According to LAK ΔSCF on r²SCAN geometries, a Zn atom (with a share of the trapped electrons; neighbours O at 1.96, 2.21 and 2.31 Å; nearest metal Zn at 2.53 Å; 1.57 Å from the defect) at an O vacancy holding one H (charge -1; as H on metal; the missing O was bonded to 2 Ga and 2 Zn; nearest metals Zn at 1.3 Å, Zn at 1.6 Å, Ga at 2.3 Å, In at 2.8 Å and Ga at 3.2 Å) in InGaZnO₄ quenched into the amorphous state at 3 K ps⁻¹ (remark: not checked against measurements; a learned potential made the glass; it may ionize in a larger cell; metals trap two of the electrons, and in HSE06 such forms are almost never as stable as charge +1; without the cell's charged background, about 0.2 eV higher per unit of positive charge) has a Zn 2p binding energy relative to the average for zinc in the defect-free film of -0.23 eV.